Ca2OTe (P4/nmm) by DFT (PBEsol) => lowest optical phonon at the zone centre (negative if imaginary) 58.67 cm⁻¹, mean electronic relative permittivity 5.833, mean lattice thermal conductivity at 300 K 5.288 W/(m K), lattice thermal conductivity across the c axis at 300 K 5.814 W/(m K), lattice thermal conductivity along the c axis at 300 K 4.236 W/(m K), mean lattice thermal conductivity at 300 K with a single isotope of each element 5.375 W/(m K)